With PW91, we obtain for Ru₂CoPd (space group P4/mmm) a density of electronic states g(E) within roughly 0.2 eV on either side of the Fermi level of 1.369 states/eV per atom, an avg. Fermi velocity v_F of 3.277 10⁵ m/s, a degree of spin polarisation around E_F of -6.35 % and a highest spin moment of any atom of 1.163 μB.

With rSCAN, we obtain for LaRhGe₃ (space group I4mm) a density of electronic states g(E) within roughly 0.2 eV on either side of the Fermi level of 0.307 states/eV per atom.

Calculations on PdNiGeSi (space group Pm) with r²SCAN yield a density of electronic states g(E) within roughly 0.2 eV on either side of the Fermi level of 0.286 states/eV per atom.

Calculations on K2SbBiO6 (space group P4/mmm) (at 4 GPa) with WC yield a density of electronic states g(E) within roughly 0.2 eV on either side of the Fermi level of 0.353 states/eV per atom.

Calculations on IrFe₂Ni (space group P3m1) with GGA-PBE yield a density of electronic states g(E) within roughly 0.2 eV on either side of the Fermi level of 1.402 states/eV per atom, a degree of spin polarisation around E_F of -10.90 % and a highest spin moment of any atom of 2.672 μB.

Calculations on SnSeTe (space group P3m1) (lattice fixed to that of PtSeTe) with GGA-PBE yield a density of electronic states g(E) within roughly 0.2 eV on either side of the Fermi level of 0.377 states/eV per atom and an avg. Fermi velocity v_F of 9.724 10⁵ m/s.

With GGA-PBEsol, we obtain for CoNiCu₂ (space group P4mm) (-3.6% biaxial strain parallel to (001), zero out-of-plane strain) a density of electronic states g(E) within roughly 0.2 eV on either side of the Fermi level of 0.694 states/eV per atom, an avg. Fermi velocity v_F of 3.644 10⁵ m/s, a degree of spin polarisation around E_F of -42.40 % and a highest spin moment of any atom of 1.452 μB.

Calculations on W₂MoN₃ (space group Amm2) (+3% (010) biaxial strain) with GGA-PBE yield a density of electronic states g(E) within roughly 0.2 eV on either side of the Fermi level of 0.590 states/eV per atom and a mean biaxial stress (tension positive) of 20.00 GPa.

With MS2, we obtain for WTiSe₂Te₂ (space group P6̄m2) a density of electronic states g(E) within roughly 0.2 eV on either side of the Fermi level of 0.425 states/eV per atom.

Calculations on NbWS₂Se₂ (space group P6̄m2) (+2% (0001) biaxial strain) with LDA (VWN) yield a density of electronic states g(E) within roughly 0.2 eV on either side of the Fermi level of 0.508 states/eV per atom.

Calculations on Lu₂TiCoO₆ (space group Fm3̄m) (lattice fixed to that of La₂TiCoO₆) with GGA-PBEsol yield a density of electronic states g(E) within roughly 0.2 eV on either side of the Fermi level of 0.227 states/eV per atom, a degree of spin polarisation around E_F of 93.29 % and a highest spin moment of any atom of 0.870 μB.

Calculations on HfZrN₂ (space group Pmmn) (+2% (001) biaxial strain) with GGA-PBE (remark: doubtful) yield a density of electronic states g(E) within roughly 0.2 eV on either side of the Fermi level of 0.292 states/eV per atom.

With PBE+D3(BJ), we obtain for Bi2Te3-type In2Te3 (space group R-3m) (+1.2% biaxial strain in the (0001) plane) a density of electronic states g(E) within roughly 0.2 eV on either side of the Fermi level of 0.277 states/eV per atom, an E_strain of 2.038 meV/atom and a mean biaxial stress (tension positive) of 0.867 GPa.

With rSCAN, we obtain for ScGe₂InTe₅ (space group P3m1) a density of electronic states g(E) within roughly 0.2 eV on either side of the Fermi level of 0.375 states/eV per atom.

Calculations on a sheet of Nb2CS2 (+1% uniaxial strain along a shortest lattice vector) with r²SCAN yield a density of electronic states g(E) within roughly 0.2 eV on either side of the Fermi level of 0.278 states/eV per atom.

Calculations on SrZn₂N₂ (space group P2/m) (under uniaxial strain of +1.6% in the [100] direction) with LDA yield a density of electronic states g(E) within roughly 0.2 eV on either side of the Fermi level of 0.206 states/eV per atom.

With GGA-PBEsol, we obtain for BaCaNb2O6 (space group P4/mmm) (on the lattice of SrCaNb2O6) a density of electronic states g(E) within roughly 0.2 eV on either side of the Fermi level of 0.230 states/eV per atom.

Calculations on Zr₂CoAuIn (space group Cmmm) with r²SCAN (remark: doubtful: the k-mesh, or the interpolation on it, may be too coarse) yield a density of electronic states g(E) within roughly 0.2 eV on either side of the Fermi level of 0.501 states/eV per atom.

Calculations on AgSb₂Au (space group Cmmm) (4.5 GPa) with GGA-PBEsol yield a density of electronic states g(E) within roughly 0.2 eV on either side of the Fermi level of 0.383 states/eV per atom and an avg. Fermi velocity v_F of 12.29 10⁵ m/s.

With AM05, we obtain for CoVSe₄ (space group Cmmm) (2.5 GPa) a density of electronic states g(E) within roughly 0.2 eV on either side of the Fermi level of 0.797 states/eV per atom.

Calculations on SnGeSe4 (space group P-3m1) (-2.4% uniaxial strain along [0001]) with rev-vdW-DF2 yield a density of electronic states g(E) within roughly 0.2 eV on either side of the Fermi level of 0.233 states/eV per atom, an E_strain of 1.046 meV/atom and a uniaxial tensile stress (negative in compression) of -0.510 GPa.

Calculations on Sr2NbSnO6 (space group P4/mmm) with revPBE yield a density of electronic states g(E) within roughly 0.2 eV on either side of the Fermi level of 0.331 states/eV per atom.

With vdW-DF, we obtain for BaCuP (space group P6₃/mmc) a density of electronic states g(E) within roughly 0.2 eV on either side of the Fermi level of 0.064 states/eV per atom.

With r²SCAN+rVV10, we obtain for Pt3Zn3AlSn (space group Amm2) a density of electronic states g(E) within roughly 0.2 eV on either side of the Fermi level of 0.278 states/eV per atom.